Simulation summary

According to r2SCAN+U shifted to the HSE06 gap, V2OF5 (P1) has a n (λ = 589 nm, E at 46° to b) of 1.86, a principal refractive index at 589 nm (25° from a) of 1.91 and a n(589 nm) at 27° from c of 1.94.